Computed values

| Formula | Functional | Remark | Valence offset (film less substrate) [eV] | Conduction offset (film less substrate) [eV] |
|---|---|---|---|---|
| rhombohedral MgCN2(01-12)/tetragonal SnO2(110) | r²SCAN+rVV10 with HSE06 band edges | - | 2.12 | 4.29 |
| tetragonal InGaSb2(100) [zincblende (110)]/cubic La2O3(110) | r²SCAN+rVV10 with HSE06 band edges | - | 2.40 | -2.40 |
| TiSi2-type RuAl2(001)/orthorhombic TlAgTe(100), lattice match 2 | r²SCAN+rVV10 with HSE06 band edges | - | 0.630 | 0.344 |
| rhombohedral Sr2NBr(10-14)/monoclinic Pb2O3(10-1) | r²SCAN+rVV10 with HSE06 band edges | - | 1.32 | 2.21 |
| P21/c HfO2(10-1) on Pmn21 Ag3PS4(110) | r²SCAN+rVV10 with HSE06 band edges | - | -2.02 | 1.35 |
| tetragonal CaHCl(001)/rock-salt TbN(100) | r²SCAN+rVV10 with HSE06 band edges | 4f levels left out | -3.55 | 0.639 |
| hexagonal ZnO(0001)A/trigonal SnS2(0001) | r²SCAN+rVV10 with HSE06 band edges | - | -0.912 | -0.673 |
| cubic BaS(100)/trigonal CaMg2N2(0001) | r²SCAN+rVV10 with HSE06 band edges | - | -1.61 | -1.85 |
| F-43m CdS(100) on Cmce BaB2Se6(001) | r²SCAN+rVV10 with HSE06 band edges | - | 0.380 | -0.100 |
| P4/nmm SrTiN2(001) on Cmcm InVO4(011) | r²SCAN+rVV10 with HSE06 band edges | - | 2.22 | -0.509 |
| Ibam Ba2ZnBi2(110) on R-3m Sb2Te2Se(0001) | r²SCAN+rVV10 with HSE06 band edges | - | 1.01 | 0.835 |
| antiperovskite K3OI(110)/tetragonal CuInSe2(110), lattice match 2 | r²SCAN+rVV10 with HSE06 band edges | - | 0.690 | 2.30 |
| cubic Rb2SnCl6(110)/cubic SrTiO3(110) | r²SCAN+rVV10 with HSE06 band edges | - | -1.43 | -0.990 |
| P-3m1 HfS2(0001) on R3m InSe(0001) | r²SCAN+rVV10 with HSE06 band edges | - | -0.870 | -0.148 |
| Fm-3m SrF2(111) on C2/m Gd3BiO3(20-1) | r²SCAN+rVV10 with HSE06 band edges | 4f levels left out | -8.70 | -0.246 |
| P42/mnm GeO2(101) on Pnma GdAlO3(110), fit 2 | r²SCAN+rVV10 with HSE06 band edges | 4f levels left out | 0.350 | -2.74 |